Formula, Space group, Functional, Remark, Excess enthalpy over a mechanical mixture of P-4m2 KNaPbN2 and P-4m2 KNaPbP2 [meV/atom]
Pb2Na2K2P3N, No. 42, DFT (PBE), doubtful: the cell and its end members may not have kept one structure, 15.49
Pb2Na2K2PN3, No. 42, DFT (PBEsol), doubtful: it includes the strain energy of another functional's geometry, 25.05